First-principles data

Co(CO)3 adsorbed on Si-terminated CoSi2(111) precovered with 2.7 Co per nm², 1.12 nm² cell
functional: rev-vdW-DF2
nearest surface Si distance from adsorbate Co: 2.15 Å
shortest bond from adsorbate Co to surface Co: 2.52 Å
nearest surface Co distance from adsorbate C: 1.82 Å
r(Co–C) within the adsorbate: 1.99 Å
r(C–O) within the adsorbate: 1.17 Å

CoF2 adsorbed on Co/Si-terminated CoSi(100)
functional: rev-vdW-DF2
remark: some starts fell apart, so it may be short-lived
nearest surface Si distance from adsorbate Co: 2.20 Å
shortest bond from adsorbate Co to surface Co: 2.43 Å
nearest surface Co distance from adsorbate F: 1.98 Å
longest Co–F bond in the adsorbed species: 1.92 Å